Calculated properties

| Crystal | Space group | System | Method | NH<sub>3</sub> dissociation barrier starting from the gas-phase molecule, with energies and relaxed structures from a machine-learned interatomic potential [eV] | MLIP activation barrier E<sub>a</sub> for dissociation of adsorbed NH<sub>3</sub> at MLIP-optimized geometries [eV] |
|---|---|---|---|---|---|
| LaNiZn | P-62m | (11-21) surface | PET-MAD (on structures that it relaxed, not DFT) | 0.00 | 0.67 |